Computed values

When MgCdSSe (R3m) (+1.5% uniaxial strain along [0001], other dimensions held) is calculated with MACE-MPA-0 (machine-learned potential), the E_strain is 1.460 meV per atom and the uniaxial stress (tension positive) is 1.159 GPa.
We ran PET-OMat-S (machine-learned potential) on orthorhombic IrTi2WO8 (Cmm2, #35) (remark: without LO-TO splitting) and found that its highest Γ-point phonon frequency is 763 cm^-1.
We ran DFT (PBEsol) on cubic GaScBr6 (Fm-3m, #225) (remark: doubtful) and found that its hole effective mass (harmonic mean over directions) is 1.013 m_0.
We ran r2SCAN+rVV10 on C14H12N2O4 (P-1) (-1.6% biaxial strain in the (001) plane) (remark: doubtful: the cell may not be fully relaxed) and found that its calculated min. direct gap is 3.217 eV.
We ran DFT (PBEsol) on rhombohedral Ga4CdP4S (R3m, #160) and found that its calculated electronic band gap is 1.46 eV.
When monoclinic SnTiSSe3 (Cm, #8) (+2% biaxial strain in the (100) plane, other dimensions held) is calculated with DFT-LDA, the calculated electronic band gap is 0.00 eV.
We ran HSE03 on S (P21/c) (-2.4% biaxial strain in the (100) plane) and found that its calculated electronic band gap is 3.01 eV. As measured, unstrained S (Fddd) has a band gap of 2.6 eV (300 K).
When orthorhombic Al5Cu6Ta (Cmmm, #65) (+1.6% biaxial strain in the (001) plane) is calculated with r2SCAN+SOC, the V/N is 13.4 Å³/atom.
We ran MGGAC on tetragonal Mn2TaHf (I4_1/amd, #141) and found that its magnetic moment per atom is 0.12 Bohr magnetons per atom.
When rhombohedral YOI (R-3m, #166) (-2.4% biaxial strain in the (0001) plane) is calculated with r2SCAN+D3(BJ), the hole effective mass (harmonic mean over directions) is 0.617 m_0, the E_strain is 13.82 meV per atom and the ⟨σ∥⟩ (tension positive) is -4.029 GPa.
When trigonal CrLiCs2H6 (P-3m1, #164) (spins ferromagnetic) is calculated with DFT-LDA, the V/N is 15.3 Å³/atom.
We ran DFT (PBEsol) on rhombohedral VLiC2O6 (R-3, #148) and found that its formation energy from the elements is -1.80 eV/atom.
When tetragonal Pb2ZnTi (P4/mmm, #123) is calculated with TM, the DOS within ~0.2 eV of EF is 0.652 states/eV per atom.
When monoclinic Pb2NaYS4 (P2/m, #10) is calculated with DFT (r2SCAN), the hole effective mass (harmonic mean over directions) is 0.421 m_0.
We ran PET-OMat-S (machine-learned potential) on MgZrCo2 (Fm-3m) and found that its lowest q = 0 optical phonon frequency ν_opt (minus sign if imaginary) is 184.4 cm^-1.
When SnTeS4 (P2/m) is calculated with evGW@r2SCAN, the calculated electronic band gap is 1.44 eV.